Computed values

compound & space group & functional & m_e* [m_0] \\
\hline
CsCl-type CsF & Pm-3m & r2SCAN meta-GGA & 0.62 \\